DFT results

When C14H12CuN8S2 [No. 15] is calculated with r2SCAN+rVV10, the net moment is 0.0 μB/atom. When Ca2Cu(PO4)2 [No. 12] is calculated with r2SCAN+U, the net moment is 0.0 μB/atom. When the Rh-Pd-Pt compound Rh5Pd2Pt5 [No. 12] is calculated with DFT (r2SCAN), the net moment is 0.6 μB/atom. When Mn8Ga4CN3 [No. 164] is calculated with DFT (r2SCAN), the net moment is 0.0 μB/atom. We ran DFT (r2SCAN) on the Y-Ir-Bi compound Y7Ir2Bi2 [No. 44] and found that its net moment is 0.2 μB/atom. When MnOsSb2O6 [P21/c] is calculated with r2SCAN+U, the net moment is 0.3 μB/atom. When the Y-Sc-Al compound YSc4Al2 [No. 166] is calculated with DFT (r2SCAN), the net moment is 0.0 μB/atom. We ran DFT (r2SCAN) on FeCo5 [P-62m] and found that its net moment is 1.9 μB/atom. We ran r2SCAN+rVV10 on the silver lead osmium chloride Ag2PbOsCl8 [No. 10] and found that its net moment is 0.0 μB/atom. We ran DFT (r2SCAN) on the sodium lithium rhodium oxide Na2Li2RhO4 [No. 12] and found that its net moment is 0.1 μB/atom. When the cobalt aluminum germanide Co4Al3Ge [No. 47] is calculated with DFT (r2SCAN), the net moment is 0.0 μB/atom. When Na3Cd3RuO8 [R-3m] is calculated with DFT (r2SCAN), the net moment is 0.1 μB/atom. We ran DFT (r2SCAN) on FeIr3 [P4/mmm] and found that its net moment is 0.0 μB/atom. We ran DFT (r2SCAN) on the Co-Ni-Cu compound Co2NiCu [No. 99] and found that its net moment is 1.1 μB/atom. When CaY3Ir [P21/m] is calculated with DFT (r2SCAN), the net moment is 0.1 μB/atom. We ran DFT (r2SCAN) on HfTiMn2Ir2Al2 [P-4m2] and found that its net moment is 0.0 μB/atom. When the Hf-Fe-Zn compound Hf6FeZn5 [No. 71] is calculated with DFT (r2SCAN), the net moment is 0.0 μB/atom. When the potassium zinc actinium fluoride K2Zn3AcF12 [No. 166] is calculated with DFT (r2SCAN), the net moment is 0.1 μB/atom. We ran DFT (r2SCAN) on the Ti-Mo-Pd compound Ti5MoPd4 [No. 123] and found that its net moment is 0.0 μB/atom. We ran r2SCAN+rVV10 on Cs3CeY2S6 [C2/m] and found that its net moment is 0.1 μB/atom. We ran DFT (r2SCAN) on the V-W-Fe compound V3WFe2 [No. 123] and found that its net moment is 0.3 μB/atom. We ran r2SCAN+rVV10 on Gd(OH)2Br [No. 11] and found that its net moment is 0.0 μB/atom. When the scandium gallium germanide Sc5GaGe2 [No. 140] is calculated with DFT (r2SCAN), the net moment is 0.0 μB/atom. When In3NpF7 [Cm] is calculated with r2SCAN+U, the net moment is 0.3 μB/atom. We ran r2SCAN+rVV10 on Li2NpSn3Se6 [C2/m] and found that its net moment is 0.0 μB/atom. We ran DFT (r2SCAN) on KMoTeO6 [P-31c] and found that its net moment is 0.0 μB/atom. We ran r2SCAN+U on NiCrO4 [C2/m] and found that its net moment is 0.3 μB/atom. We ran DFT (r2SCAN) on the molybdenum iron boride MoFe2B [No. 63] and found that its net moment is 0.0 μB/atom. When Cs3NpO2Cl4 [No. 15] is calculated with r2SCAN+rVV10, the net moment is 0.2 μB/atom. When CsGdSeS [No. 187] is calculated with r2SCAN+rVV10, the net moment is 0.0 μB/atom. When the iron chromium germanide Fe2CrGe [No. 216] is calculated with DFT (r2SCAN), the net moment is 0.5 μB/atom. We ran r2SCAN+U+rVV10 on the rubidium titanium iodide RbTiI3 [No. 1] and found that its net moment is 0.0 μB/atom.